Calculated properties

| compound | space group | case | method | atomic volume [Å^3/atom] |
|---|---|---|---|---|
| V₄Mo | R-3m | external pressure of 12 GPa | AM05 | 13 |
| Ga2NP | R3m | -1.5% biaxial strain in the (0001) plane | LDA | 15 |
| LuSc₃B₈ | P6/mmm | - | HSE06 | 10 |
| CdInSbS | Cm | - | PBEsol | 30 |
| LaAgSi₂ | Cmcm | - | PBEsol | 20 |
| Mg2CdZnO4 | I-42m | +2.4% biaxial strain in the (001) plane | PBEsol | 13 |
| MnAl | Pm-3m | - | r2SCAN | 14 |
| IrNi₂InB | P4/mmm | - | SOGGA | 12 |
| Sr₂AuO₂Cl | R-3m | - | PET-OMAD-S (machine-learned potential) | 22 |
| Mn₂WCo₃Pt₃Ni₃ | P-1 | - | MACE-MPA-0 (machine-learned potential) | 13 |
| BaGa₂Sn₃ | P6/mmm | - | SevenNet-0 (machine-learned potential) | 29 |
| InGa5AlAs7 | R3m | - | GFN1-xTB (tight binding) | 24 |